Simulation summary

Formula	Space group	Case	Method	Remark	ΔE_sub [eV]
In4PAsSb2	Amm2	S substituting for As, 1 in 4	r2SCAN	-	-0.01
Heusler Ga2IrLi	-	substitutional Sn on the Ga site (Sn_Ga), 1 in 16	LDA	doubtful: it includes the strain energy of another functional's geometry	0.63
arsenopyrite-type IrN2	-	substitutional P on the N site (P_N) (site 1 of 2), 1 in 32	PET-OMat-S (machine-learned potential)	doubtful: the cell isn't fully relaxed	-0.34
CsK2Sb	#225	substitutional As on the Sb site (As_Sb), 1 in 8	r2SCAN	-	0.55
TiIrRhIn	I-4m2	Sc substituting for Ti, 1 in 8	PET-OMat-S (machine-learned potential)	-	-0.37
AuIn3Ni6Sn2	#25	substitutional Si on the Sn site (Si_Sn) (site 1 of 2), 1 in 4	r2SCAN	-	0.07
AlAs4Ga5Sb2	#156	substitutional Bi on the Sb site (Bi_Sb) (next to 4 Ga), 1 in 8	HSE06	doubtful: it includes the strain energy of another functional's geometry	0.66
Al3Ni5	#65	substitutional As on the Al site (As_Al) (next to 4 Al and 8 Ni), 1 in 12	optB88-vdW	doubtful: it includes the strain energy of another functional's geometry	1.33
AlC4RuTi6	#187	substitutional Sn on the Al site (Sn_Al), 1 in 4	r2SCAN	-	-0.34
PtSSe3Ta	#156	substitutional Cl on the Se site (Cl_Se) (site 3 of 3), 1 in 12	MS1	doubtful: it includes the strain energy of another functional's geometry	0.74
In3Al3P2As4	P3m1	Ge substituting for P (next to 4 Al), 1 in 6	LDA	doubtful: it includes the strain energy of another functional's geometry	1.67
Cd3SeTe2	#8	substitutional Bi on the Te site (Bi_Te) (site 3 of 4), 1 in 12	HSE06	doubtful	2.41
Bi2S3Sb2Se3	-	substitutional P on the Sb site (P_Sb) (6-fold site) in a sheet, 1 in 12	BEEF-vdW	doubtful: it includes the strain energy of another functional's geometry	0.75
As3InRh4Sr2	#21	substitutional Ru on the Rh site (Ru_Rh) (site 2 of 3), 1 in 12	HSE06	-	0.28
C3Cr2N5Ti6	#1	substitutional O on the N site (O_N) (site 4 of 5), 1 in 10	HSE06	doubtful: it includes the strain energy of another functional's geometry	-1.55
AlCo2Si2	#164	substitutional Zn on the Co site (Zn_Co), 1 in 12	r2SCAN+rVV10	-	1.80
GaInN2	#8	substitutional O on the N site (O_N) (site 8 of 8), 1 in 16	HSE06	-	-1.44
Cu4GaP10	R3m	Ag substituting for Cu (6-fold site), 1 in 8	PBEsol	-	0.14
Ba3BrInSe4	#69	substitutional I on the Br site (I_Br), 1 in 4	rev-vdW-DF2	doubtful: it includes the strain energy of another functional's geometry	0.76
RuIr3	P4/mmm	Pd substituting for Ir (next to 8 Ir and 4 Ru), 1 in 24	r2SCAN	-	0.59
CsHgLiTe2	#119	substitutional Au on the Hg site (Au_Hg), 1 in 5	PET-OMat-S (machine-learned potential)	-	0.45
PSn3Zr5	#193	substitutional Pb on the Sn site (Pb_Sn), 1 in 12	r2SCAN	-	0.61
TiNiSi	P-62m	Ga substituting for Si (next to 3 Ni and 6 Ti), 1 in 9	PBEsol	-	1.17
infinite-layer SrCuO2	P4/mmm	Pb substituting for Sr, 1 in 8	r2SCAN-L	doubtful: it includes the strain energy of another functional's geometry	4.02
Mg2Pb4S3Se3	P1	As substituting for S (site 2 of 3), 1 in 6	r2SCAN+SOC	doubtful: it includes the strain energy of another functional's geometry	1.68
CoFe2Ge	#216	substitutional Pd on the Co site (Pd_Co), 1 in 8	rVV10	doubtful: it includes the strain energy of another functional's geometry	0.39
GaPSe3Te	#1	substitutional Al on the Ga site (Al_Ga), 1 in 6	PET-OMAD-S (machine-learned potential)	-	-0.47
antifluorite Mg2Ge	Fm-3m	Cl substituting for Ge, 1 in 16	r2SCAN+D3(BJ)	-	0.83
AgAu5	#187	substitutional Pt on the Ag site (Pt_Ag), 1 in 4	rev-vdW-DF2	doubtful: it includes the strain energy of another functional's geometry	0.20
Mo13Ta3	#38	substitutional Hf on the Ta site (Hf_Ta) (site 1 of 2), 1 in 6	PBEsol	-	0.25
Al5As3GaSb3	#156	substitutional Ge on the As site (Ge_As) (next to 1 Al and 3 Ga), 1 in 12	SevenNet-l3i5 (machine-learned potential)	-	0.71
V6RuCo	Pm-3	Ir substituting for Co, 1 in 4	r2SCAN	-	-1.69